Calculated properties

formula, symmetry, system, functional, result, experiment
La2NiZnO6, "R-3, #148", -, rSCAN, calculated min. direct gap 1.452 eV, -
PtNiGeSi, "P2_1/m, #11", "+3% strain along [100], no Poisson relaxation", PBE, "electronic density of states near the Fermi level (within about 0.2 eV) 0.367 states/eV per atom; strain energy 9.415 meV/atom; uniaxial stress (+ tensile, − compressive) 6.857 GPa", -
Mg2Cd4S5Se, "P3m1, #156", -, PET-OMat-S (machine-learned potential), cell volume per atom 25.8 A^3/atom, -
diamond cubic Si, "Fd-3m, #227", -, PBEsol0, calculated min. direct gap 3.922 eV, "smallest direct gap 3.4 eV (298 K, at Γ)"